Calculated properties

crystal & space group & system & theory & remark & result \\
\hline
elemental silicon & - & O–O complex (O_i–O_i), charge 0, Cs symmetry, local vibrational mode: the highest of 4, an asymmetric Si-O-Si stretch & r2SCAN meta-GGA & - & harmonic wavenumber 1076 cm^-1; harmonic vibrational frequency (64-site supercell, single k-point) 1048 cm^-1; harmonic mode frequency ω (¹⁸O/¹⁸O defect instead of ¹⁶O/¹⁶O) 1027 cm^-1 \\
α-quartz silicon(IV) oxide & P3221 & H–Ge complex (H_i–Ge_Si), charge -1, C1 symmetry, local vibrational mode: the highest of 2, mainly a stretch of O-H & HSE06 at r²SCAN's lattice & the structure may be metastable in r2SCAN; rough, as the stretch pulls hard on its neighbours & harmonic wavenumber 3386 cm^-1 \\